We ran PET-OMat-S (machine-learned potential) on Pb2SnSe2Te(100) (No. 44) (6.5 Å slab) and found that its surface energy is 0.4 J/m². When W6C5(110) (No. 12) (13.1 Å slab) is calculated with DFT (r2SCAN), the work function is 4.2 eV. We ran DFT (PBEsol) on Ag2CuSn (Pmn21) and found that its formation energy is 0.0 eV per atom. We ran TPSS on a neutral N interstitial in hcp Pd (P63/mmc) (36-atom cell, from the pure elements) (remark: doubtful: it includes the strain energy of another functional's geometry) and found that its formation energy is 1.5 eV. When Zn2SnSiN4 (Pc) is calculated with PET-OMat-S (machine-learned potential), the bulk modulus is 156 GPa. When NiCu3(110) (No. 47) (8.3 Å slab) is calculated with DFT (PBEsol) (remark: doubtful: it includes the strain energy of another functional's geometry), the surface energy is 2.2 J/m². When a neutral B monovacancy (V_B) in FeCoB (No. 69) (36-atom host supercell, chemical potentials taken from the elemental phases) is calculated with PET-OMat-S (machine-learned potential), the formation energy is 1.4 eV. We ran DFT (PBEsol) on neutral interstitial Ga (Ga_i) in LaPd2Ga3 (No. 191) (36-atom host supercell, chemical potentials taken from the elemental phases) and found that its formation energy is 1.3 eV.